Ba₂Au₃Zn intermetallic in P-6m2
functional: PBE
V/N: 29.1 Å³ per atom